First-principles data

Calculations on 4H-SiC(11-20) dosed from the pristine state to 3.7 adsorbed HBr per nm² (surface area of 1.07 nm² per cell) with RPBE//r²SCAN+rVV10 (remark: r2SCAN+rVV10 missed its lab check on level shifts) yield a modification-induced vacuum level shift, measured against the potential deep inside the slab of 0.30 eV.

Calculations on F-substituted rutile SnO2(110) (initially bare, 1.6 O/nm² replaced, 2 F per O) (surface area of 1.29 nm² per cell) with rev-vdW-DF2//r²SCAN+rVV10 (remark: sensitive to the slab's thickness) yield a modification-induced vacuum level shift, measured against the potential deep inside the slab of 0.60 eV.

Calculations on Ge(100)-(2×1), with one Cl on each dimer atom, after replacing 4.7 Cl per nm² by F (1.28 nm² cell) with rev-vdW-DF2//r²SCAN+rVV10 (remark: r2SCAN+rVV10 missed its lab check on level shifts) yield a modification-induced vacuum level shift, measured against the potential deep inside the slab of 0.55 eV.